Computed values

Q: What does HSE give for AcInOS₂ in P4/nmm, no. 129?
A: The formation energy is -1.96 eV/atom.

Task: estimate the GGA-PBEsol result for Ag₆ZnGa in P-6m2, no. 187.
Answer: formation energy -0.04 eV/atom